Simulation summary

Q: What does HSE06-D3(BJ)//r²SCAN+rVV10 give for the etch step (*O)2SiF2 + HCl(g) + H2O(g) → (*O)SiClF2 + *OH + H2O(g) (HCl breaking the Si-O back bond, with H2O as the proton's relay; once the site has reacted with 1 HF) on amorphous SiO2 with 4.1 OH per nm² (at a site where one Si atom starts bonded to F at 1.57, F at 1.58, O at 1.59, O at 1.61 Å, 1.45 nm² cell) (remark: r2SCAN+rVV10 missed its lab check on barriers; one patch of a glass that a learned potential made; one site of one small amorphous model; the surface is metastable, as it has a lower form)?
A: The activation energy E_a, referenced to the adsorbed state is 0.97 eV, the E_TS − E_separated reactants is -0.22 eV, the activation energy of the reverse reaction, measured from the adsorbed products is 0.28 eV and the effective activation energy E_a,eff (largest uphill climb from any state to a later one, desorption included) is 1.16 eV.